First-principles data

formula & system & theory & remark & result \\
\hline
vitreous GeSe & reaction Ge-Ge + H2 → Ge-H + H-Ge of one molecule with one Ge-Ge bond, single site chosen for a low-energy TS: bond length 2.65 Å, Ge under attack bound to 2 Se and 2 Ge, departing Ge bound to 2 Se and 2 Ge with angles of 92°, 114° and 116° to that bond & r2SCAN+rVV10 & a learned potential made the glass & theoretical gap of the cell at Γ (before the molecule comes) 1.00 eV; theoretical gap of the cell at Γ (with the molecule beside it, before it reacts) 0.99 eV; theoretical gap of the cell at Γ (at the transition state) 0.92 eV; theoretical gap of the cell at Γ (in the product) 1.03 eV \\
amorphous SiOCN network in which 11% of the atoms are hydrogen (simulation cell Si$_{40}$O$_{40}$N$_{18}$C$_{10}$H$_{14}$) & reaction Si-N + CH3OH → Si-OCH3 + H-N of one molecule with one Si-N bond, at a single typical bond 1.78 Å long, where the attacked Si has 1 Si–O, 2 Si–N and 1 Si–C bonds and the leaving N has 3 N–Si bonds, the reacting one at 109° and 126° to the others & PBE0-D3(BJ) on r2SCAN+rVV10 geometries & the glass is a bond-switching model & theoretical gap of the cell at Γ (before the molecule comes) 6.04 eV; theoretical gap of the cell at Γ (with the molecule beside it, before it reacts) 6.08 eV \\
vitreous GeO$_2$ & reaction Ge-O + CH3OH → Ge-OCH3 + H-O of one molecule with one Ge-O bond, site selected as typical, Ge–O distance 1.76 Å, first shell of 4 O for the attacked Ge and 2 Ge for the leaving O, Ge–O–Ge = 116° & PBE0-D3(BJ) on r2SCAN+rVV10 geometries & a learned potential made the glass; the highest of 2 saddles; a higher saddle may lie on the way & theoretical gap of the cell at Γ (at the transition state) 5.79 eV \\
amorphous In2O3 & reaction In-O + HCl → In-Cl + H-O of one molecule with one In-O bond, at one 2.27 Å bond picked as typical, with the attacked In bonded to 5 O, and the leaving O to 4 In at angles of 89°, 92° and 115° to the bond & PBE0-D3(BJ) on r2SCAN+rVV10 geometries & a learned potential made the glass; the molecule falls apart with no barrier & theoretical gap of the cell at Γ (in the product) 2.87 eV \\
vitreous Sc$_2$O$_3$ & reaction Sc-O + HF → Sc-F + H-O of one molecule with one Sc-O bond, at one 2.45 Å bond picked as typical, with the attacked Sc bonded to 7 O, and the leaving O to 5 Sc at angles of 89°, 89°, 92° and 155° to the bond & r2SCAN+rVV10 & a learned potential made the glass; the molecule falls apart with no barrier; the attacked bond doesn't fully break & theoretical gap of the cell at Γ (in the product) 3.90 eV \\
vitreous HfAl$_2$O$_5$ & reaction Hf-O + HCl → Hf-Cl + H-O of one molecule with one Hf-O bond, single representative site, r(Hf–O) = 2.11 Å, 7 O on the attacked Hf, 2 Al + 1 Hf on the leaving O, angles to the bond 100°/101° & PBE0-D3(BJ) on r2SCAN+rVV10 geometries & a learned potential made the glass; the molecule falls apart with no barrier; the attacked bond doesn't fully break & theoretical gap of the cell at Γ (in the product) 6.26 eV \\
vitreous Nb$_2$O$_5$ & reaction Nb-O + NH3 → Nb-NH2 + H-O of one molecule with one Nb-O bond, single 1.84 Å bond picked for low TS energy, attacked Nb 5-fold coordinated by O, leaving O 2-fold coordinated by Nb, bond angle at that O 132° & r2SCAN+rVV10 & a learned potential made the glass & theoretical gap of the cell at Γ (before the molecule comes) 3.10 eV; theoretical gap of the cell at Γ (with the molecule beside it, before it reacts) 3.16 eV; theoretical gap of the cell at Γ (at the transition state) 2.96 eV; theoretical gap of the cell at Γ (in the product) 3.02 eV \\
vitreous LaAlO$_3$ & reaction La-O + H2 → La-H + H-O of one molecule with one La-O bond, a single bond of length 2.4 Å selected for low TS energy, target La bound to 7 O, departing O bound to 1 Al plus 2 La at 102° and 125° from the bond & PBE0-D3(BJ) on r2SCAN+rVV10 geometries & a learned potential made the glass & theoretical gap of the cell at Γ (before the molecule comes) 6.00 eV; theoretical gap of the cell at Γ (with the molecule beside it, before it reacts) 6.05 eV; theoretical gap of the cell at Γ (at the transition state) 5.95 eV; theoretical gap of the cell at Γ (in the product) 5.68 eV \\
vitreous La$_2$Si$_2$O$_7$ & reaction La-O + NH3 → La-NH2 + H-O of one molecule with one La-O bond, for cleavage of one typical La–O bond of length 2.68 Å, La center bound to 7 O, departing O bound to 1 Si and 3 La, angles at O of 88°, 102° and 105° to the bond & PBE0-D3(BJ) on r2SCAN+rVV10 geometries & a learned potential made the glass; a higher saddle may lie on the way & theoretical gap of the cell at Γ (at the transition state) 6.61 eV \\